According to rev-vdW-DF2, the band of the scissor of NH2 bonded to Si (one mode per cell) at the reacting site after the step N-HfCl3* + NH3 → N-HfCl2(NH2)* + HCl (earlier: HfCl4 binds at N-H and loses Cl as HCl) on β-Si$_3$N$_4$(0001) functionalized with NH$_2$ at 6.0/nm² and NH at 6.0/nm² (slab model with a cell area of 1.5 nm²) (remark: such values missed their lab check in r2SCAN+rVV10; the product may have lower forms) has a ν̃_harm of 1553 cm^-1.
According to DD-r²SCAN, interstitial H next to interstitial H in monoclinic HfO2 (P21/c) (net spin 1 μB at charge -1 and 0 μB at charge -2, in a metastable form at charge -1) (remark: one charge is never the lowest (negative U); it has rearranged away from the named sites; the pair isn't bound at some charges; the carrier changes its orbital on the way; the host also self-traps holes; from an extrapolated curve; such barriers missed their lab check, and real ones can be far lower) has a classical barrier to hole trapping by the defect in charge state -2, from configuration-coordinate curves of 0.47 eV.
At the B2GP-PLYP-D3(BJ)//ωB97X-D3(BJ) level, the gas-phase dissociative ionization e⁻ + Ga(NEt2) → Ga + NEt2⁺ (rearranged) + 2 e⁻ (remark: not checked against measurements) shows a reaction threshold energy from thermochemistry at 0 K of 8.26 eV.
At the HSE level, regular Si–Si pair bond in the near-interface region of SiO$_2$ on Si(001) (0.2 Å into the amorphous SiO2 from interface 2, total charge 0, reaction: Si-Si + HCl → Si-Cl + H-Si) (remark: one path at one site in one model; an end point may not be fully relaxed; more than one step, with one saddle converged; not checked against measurements) shows a transition-state energy relative to the isolated neutral site and gas-phase HCl of 3.12 eV.